## interfacial diffusion of Ag at the Cu(111)/Ti(0001) coincidence interface, heterointerface cell of 4:3 surface cells at 30°, Ti lattice strained to fit by -0.6% and -0.6%
RPBE results
remark: the same calculation in r2SCAN missed its lab check; an idealized interface
migration barrier of the pair of substitutional Ag and a vacancy on Cu sites (along [-101]): 0.65 eV
migration barrier of the pair of substitutional Ag and a vacancy on Cu sites (along [1-21]): 0.65 eV